| Compound | Space group | System | Functional | Calculated Eg [eV] |
|---|---|---|---|---|
| ordered Mg0.5Zn0.5SnO2 | P3m1, no. 156 | using the MgCd2ZnO4 cell parameters | DFT-PBEsol | 0.0 |
| ordered W0.75Mo0.25Se2 | - | freestanding sheet | GFN1-xTB (tight binding) | 1.8 |